Calculated properties

Task: estimate the RPBE result for MgLiP(10-10) surface (P-62m, #189) (t_film = 22.7 Å).
Answer: valence band maximum below the vacuum level 3.72 eV

Q: What does PBE+D3 give for Mg₂ZnS₃(11-20) surface (P-3m1, #164) (t_film = 3.6 Å) (remark: doubtful: it includes the strain energy of another functional's geometry)?
A: The surface energy per unit area is 0.77 J/m².

Q: What does r²SCAN+D3(BJ) give for cubic boron monoarsenide(110) surface (F-43m, #216) (t_film = 15.3 Å)?
A: The calculated direct gap Eg,dir is 1.756 eV.
When bulk BAs (F-43m) is measured, the smallest direct gap is 4.12 eV (298 K, ellipsometry).

Task: estimate the DFT (r2SCAN) result for Ti substituting for Ga (Ti_Ga) (site 1 of 2) in Ga₂InP₃ (P3m1, #156) (substitution level 1/8).
Answer: unit-cell parameter a 3.978 angstrom, unit-cell edge length c 9.741 angstrom, average distance from the dopant site to its 4 nearest neighbors 2.438 angstrom and volumetric strain based on volume per atom 1.226 %

Q: What does LAK give for a two-dimensional crystal of Ge₂CO₂ (I-4m2, #119) (1L)?
A: The electron effective mass is 0.34 m_0.

Q: What does DFT (PBE) give for Ag substituting for Mg (Ag_Mg) in magnesium germanium nitride (R-3m, #166) (substitution level 1/7)?
A: The net spin magnetization integrated over the cell is 0.999 μ_B and the largest local spin magnetic moment μ_spin is 0.239 μ_B.

Task: estimate the PBE+D3 result for GeSiO₄ (Cmmm, #65).
Answer: volume 8.9 Å³/atom

Q: What does PBE+rVV10L give for Pb₄S₃Se(11-20) surface (R-3m, #166) (t_film = 10.7 Å)?
A: The valence band maximum below the vacuum level is 4.50 eV.

Task: estimate the DFT (PBE) result for a thin (10-10)-oriented layer of zinc monoselenide (≈10-Å-thick layer).
Answer: conduction band minimum below the vacuum level 3.84 eV

Task: estimate the DFT (r2SCAN) result for S substituting for N (S_N) (site 6 of 8) in W₂NbCrN₄ (P3m1, #156) (12.5% S doping).
Answer: unit-cell parameter a 2.870 angstrom, unit-cell edge length c 23.10 angstrom, average distance from the dopant site to its 6 nearest neighbors 2.414 angstrom and volumetric strain based on volume per atom 5.005 %

Task: estimate the DFT-LDA result for a two-dimensional crystal of VFeBr₆ (R3, #146) (2L) (remark: not the ground state).
Answer: magnetic moment 0.75 μB/atom

Q: What does HSE06@PBE give for Si₃GeC₄ (P-43m, #215)?
A: The calculated bandgap is 2.45 eV.

Task: estimate the HSEsol result for the (100) surface of GeSiN2O (P21) (4.8 Å film).
Answer: calculated bandgap 4.16 eV

Task: estimate the PBEsol+D3(BJ) result for antifluorite dimagnesium germanide(311) surface (t_film = 5.8 Å) (remark: doubtful).
Answer: vacuum work function 4.21 eV

Task: estimate the PET-OMat-S (machine-learned potential) result for CoNi₃Al₄ (Im-3m, #229).
Answer: elastic Debye temperature θD 493.1 K

Q: What does hybrid DFT (HSE06) give for S substituting for Se (S_Se) in CrNiSe₂ (P-3m1, #164) (substitution level 1/18)?
A: The net spin magnetization integrated over the cell is 18 μ_B and the largest local spin magnetic moment μ_spin is 3.291 μ_B.

Task: estimate the DFT (PBEsol) result for ε-dititanium nitride(100) surface (P4₂/mnm, #136) (t_film = 9.9 Å).
Answer: vacuum work function 2.49 eV

Task: estimate the DFT (PBEsol) result for ReRu(10-10) surface (R-3m, #166) (t_film = 6.3 Å).
Answer: surface energy per unit area 3.43 J/m²

Task: estimate the EAM (force field) result for NiAg (R-3m, #166).
Answer: volume 14.6 Å³/atom

Q: What does r²SCAN+D3(BJ) give for a neutral vacancy on the Sb sublattice (V_Sb) (site 5 of 5) in BiSb₅Te₉ (P1, #1) (30 atoms per supercell)?
A: The mean outward displacement of first-shell atoms from the defect site is 0.005 angstrom and the maximum displacement of a host atom from its unrelaxed position is 0.321 angstrom.

Task: estimate the PET-OMAD-S (machine-learned potential) result for the (11-20) surface of HfLiGa (P-6m2) (6.6 Å film).
Answer: surface energy per unit area 1.35 J/m²

Q: What does hybrid DFT (HSE06) give for GaAl₂As₂Sb(010) surface (Cm, #8) (t_film = 8.4 Å)?
A: The conduction band minimum below the vacuum level is 3.82 eV.

Task: estimate the r²SCAN+D3(BJ) result for cadmium dichloride (R-3m, #166) (remark: doubtful).
Answer: harmonic average of the effective mass of holes over crystal directions 1.310 m_0

Q: What does DFT (PBEsol) give for Pb₄SnSeTe₄ (R3m, #160)?
A: The volume is 31.9 Å³/atom.

Task: estimate the DFT (PBE) result for HfMoCN(11-20) surface (P3m1, #156) (t_film = 4.5 Å).
Answer: vacuum work function 3.82 eV

Q: What does DFT (PBEsol) give for Fe substituting for Co (Fe_Co) (site 1 of 4) in CoPd (P3m1, #156) (6.25% Fe doping)?
A: The mean density of states in a window of roughly ±0.4 eV centred on EF is 1.019 states/eV per atom, the spin polarization near EF is -61.34 %, the net spin magnetization integrated over the cell is 34.78 μ_B and the largest local spin magnetic moment μ_spin is 2.927 μ_B.

Q: What does DFT (PBE) give for a neutral As vacancy (next to 3 Ga and 1 In) in InGa2AlAs4 (P3m1) (32-atom cell) (remark: doubtful)?
A: The net spin magnetization integrated over the cell is 0.011 μ_B and the largest local spin magnetic moment μ_spin is 0.001 μ_B.

Q: What does DFT (PBE) give for a neutral vacancy on the Ti sublattice (V_Ti) in TiWN (P3m1, #156) (27 atoms per supercell)?
A: The mean outward displacement of first-shell atoms from the defect site is 0.015 angstrom and the maximum displacement of a host atom from its unrelaxed position is 0.053 angstrom.

Task: estimate the DFT-LDA result for Ti2SiGe (C2/m) (remark: doubtful: it includes the strain energy of another functional's geometry).
Answer: heat of formation -0.59 eV atom⁻¹

Q: What does rigid-ion Morse (force field) give for NaCl-type strontium monoxide(001) surface (t_film = 10.4 Å)?
A: The surface energy per unit area is 0.59 J/m².

Task: estimate the DFT (r2SCAN) result for MoRu2IrO8 (Pm).
Answer: volume 10.7 Å³/atom

Task: estimate the HSE06@PBE result for InGa₂AlO₆ (Cm, #8).
Answer: calculated largest gap near EF 4.095 eV and calculated highest occupied to lowest unoccupied eigenvalue gap 4.095 eV